DFT results

MgYIr2In2 (space group P-3m1) by revTPSS => D(E) averaged from about 0.2 eV below to about 0.2 eV above EF 0.395 states/eV per atom
BiSbAs2 (space group R3m) by DFT-LDA => D(E) averaged from about 0.2 eV below to about 0.2 eV above EF 0.194 states/eV per atom, isotropic shear modulus μ (Hill approximation) 16.80 GPa, aggregate Young's modulus Y (VRH) 43.90 GPa, single-crystal elastic constant C11 86.75 GPa, single-crystal elastic constant C12 32.72 GPa, single-crystal elastic constant C13 18.35 GPa
TaIrAl (space group I4mm) by HSE06 hybrid DFT => D(E) averaged from about 0.2 eV below to about 0.2 eV above EF 0.449 states/eV per atom, avg. Fermi velocity vF 5.263 10⁵ m/s, isotropic shear modulus μ (Hill approximation) 124.8 GPa, aggregate Young's modulus Y (VRH) 316.7 GPa, single-crystal elastic constant C11 449.1 GPa, single-crystal elastic constant C12 98.81 GPa
PbP (space group P-3m1) by LAK (remark: doubtful) => D(E) averaged from about 0.2 eV below to about 0.2 eV above EF 0.525 states/eV per atom
SrRuIrAs2 (space group I-4m2) by DFT-LDA => D(E) averaged from about 0.2 eV below to about 0.2 eV above EF 0.392 states/eV per atom
AgAuCuSbTe4 (space group P222) by TASK => D(E) averaged from about 0.2 eV below to about 0.2 eV above EF 0.606 states/eV per atom
MgLa3N (space group Pm-3m), using the MgY3N cell parameters by HSE06 hybrid DFT => D(E) averaged from about 0.2 eV below to about 0.2 eV above EF 0.666 states/eV per atom
YHfPt4Ga2 (space group P-6m2) by BEEF-vdW => D(E) averaged from about 0.2 eV below to about 0.2 eV above EF 0.510 states/eV per atom
TiTa2Mn (space group P4/mmm) by AM05 => D(E) averaged from about 0.2 eV below to about 0.2 eV above EF 1.034 states/eV per atom, avg. Fermi velocity vF 3.777 10⁵ m/s
Sn4MgS5 (space group R-3m) by HSE06 hybrid DFT => D(E) averaged from about 0.2 eV below to about 0.2 eV above EF 0.017 states/eV per atom
SrIn3 (space group R-3m) by HSE06 hybrid DFT => D(E) averaged from about 0.2 eV below to about 0.2 eV above EF 0.339 states/eV per atom, avg. Fermi velocity vF 7.367 10⁵ m/s
Fe5Ir (space group Cmmm) by rev-vdW-DF2 => D(E) averaged from about 0.2 eV below to about 0.2 eV above EF 0.866 states/eV per atom, spin polarization around the Fermi energy 22.07 %, largest on-site spin moment 2.579 Bohr magnetons
LaAg4Si2 (space group I4/mmm) by HSE06 hybrid DFT => D(E) averaged from about 0.2 eV below to about 0.2 eV above EF 0.288 states/eV per atom
W4TiC5 (space group Amm2) by HSE06 hybrid DFT => D(E) averaged from about 0.2 eV below to about 0.2 eV above EF 0.408 states/eV per atom
Ti6PdAg (space group Pm-3) by HSE06 hybrid DFT => D(E) averaged from about 0.2 eV below to about 0.2 eV above EF 0.641 states/eV per atom
Si2CGe (space group P3m1) by GFN1-xTB (tight binding) => D(E) averaged from about 0.2 eV below to about 0.2 eV above EF 0.059 states/eV per atom
2H-TaS2 (space group P63/mmc), +1.5% biaxial strain in the (0001) plane by DFT-LDA => D(E) averaged from about 0.2 eV below to about 0.2 eV above EF 0.813 states/eV per atom, energy relative to the unstrained structure 6.682 meV/atom, average in-plane stress (σxx + σyy)/2 (tensile > 0) 4.043 GPa
TaMo3CN3 (space group P3m1) by DFT-LDA => D(E) averaged from about 0.2 eV below to about 0.2 eV above EF 0.582 states/eV per atom
TiRhCuGa (space group F-43m) by DFT (PBEsol) => D(E) averaged from about 0.2 eV below to about 0.2 eV above EF 0.811 states/eV per atom, avg. Fermi velocity vF 2.799 10⁵ m/s, isotropic shear modulus μ (Hill approximation) 36.73 GPa, aggregate Young's modulus Y (VRH) 103.2 GPa, single-crystal elastic constant C11 195.0 GPa, single-crystal elastic constant C12 175.7 GPa
Fe3Al (space group Fm-3m), +2.4% biaxial strain in the (111) plane by HSE06 hybrid DFT => D(E) averaged from about 0.2 eV below to about 0.2 eV above EF 0.374 states/eV per atom, spin polarization around the Fermi energy -34.83 %, largest on-site spin moment 3.003 Bohr magnetons, energy relative to the unstrained structure -3.490 meV/atom, average in-plane stress (σxx + σyy)/2 (tensile > 0) 3.073 GPa; vs experiment: unstrained Fe3Al (Fm-3m): ordered moment 2.14 μB (for Fe, Fe I site)
Cu3Al2 (space group I4/mmm) by DFT (PBEsol) => D(E) averaged from about 0.2 eV below to about 0.2 eV above EF 0.246 states/eV per atom, Drude plasma energy ħω_p averaged over directions 7.296 eV, in-plane Drude plasma frequency 7.583 eV, Drude plasma energy ħω_p along the c axis 6.686 eV, (ρλ)_avg over directions 9.792 10⁻¹⁶ Ω m², (ρλ)_ab 9.004 10⁻¹⁶ Ω m²
Hf3C2N (space group I4/mmm) by DFT (PBEsol) => D(E) averaged from about 0.2 eV below to about 0.2 eV above EF 0.196 states/eV per atom, isotropic shear modulus μ (Hill approximation) 205.6 GPa, aggregate Young's modulus Y (VRH) 491.4 GPa, single-crystal elastic constant C11 530.4 GPa, single-crystal elastic constant C12 163.4 GPa, single-crystal elastic constant C13 110.8 GPa
VSTe (space group P3m1) by TASK => D(E) averaged from about 0.2 eV below to about 0.2 eV above EF 0.760 states/eV per atom, spin polarization around the Fermi energy 78.75 %, largest on-site spin moment 1.886 Bohr magnetons
Cu3Ag (space group I4/mmm), on the lattice of Cu3In by HSEsol => D(E) averaged from about 0.2 eV below to about 0.2 eV above EF 0.237 states/eV per atom, avg. Fermi velocity vF 13.62 10⁵ m/s
PtRh3 (space group Cmmm) by r2SCAN meta-GGA => D(E) averaged from about 0.2 eV below to about 0.2 eV above EF 1.441 states/eV per atom, avg. Fermi velocity vF 4.222 10⁵ m/s, Drude plasma energy ħω_p averaged over directions 8.988 eV, (ρλ)_avg over directions 3.573 10⁻¹⁶ Ω m²
MgScZr2 (space group P4mm) by r2SCAN meta-GGA => D(E) averaged from about 0.2 eV below to about 0.2 eV above EF 1.170 states/eV per atom, avg. Fermi velocity vF 1.990 10⁵ m/s, Drude plasma energy ħω_p averaged over directions 2.850 eV, in-plane Drude plasma frequency 3.226 eV, Drude plasma energy ħω_p along the c axis 1.886 eV, (ρλ)_avg over directions 17.23 10⁻¹⁶ Ω m²
BiTe2 (space group C2/m) by BEEF-vdW => D(E) averaged from about 0.2 eV below to about 0.2 eV above EF 0.219 states/eV per atom
Au3InBi2 (space group I4/mmm) by r²SCAN+SOC (remark: doubtful) => D(E) averaged from about 0.2 eV below to about 0.2 eV above EF 0.476 states/eV per atom
Bi3Sb2Se (space group P-3m1), using the Bi3Sb2Te cell parameters by DFT-LDA => D(E) averaged from about 0.2 eV below to about 0.2 eV above EF 0.616 states/eV per atom
Mg3Y3PtSi2 (space group P-62m) by HSE06 hybrid DFT => D(E) averaged from about 0.2 eV below to about 0.2 eV above EF 0.242 states/eV per atom
rock salt niobium carbide (space group Fm-3m), +2.25% [111] uniaxial strain, lateral dimensions fixed by DFT (PBEsol) => D(E) averaged from about 0.2 eV below to about 0.2 eV above EF 0.370 states/eV per atom, avg. Fermi velocity vF 7.959 10⁵ m/s, energy relative to the unstrained structure 9.085 meV/atom, uniaxial stress σ (positive in tension) 11.78 GPa
LaPt4Zn (space group Cmmm) by r2SCAN meta-GGA => D(E) averaged from about 0.2 eV below to about 0.2 eV above EF 0.390 states/eV per atom